InGa3Al4N2P6 (Cm) by GFN1-xTB (tight binding) (remark: doubtful: it includes the strain energy of another functional's geometry) → energy of mixing from In2Al2NP3 and Ga2Al2NP3 in the P3m1 structure -1.731 meV/atom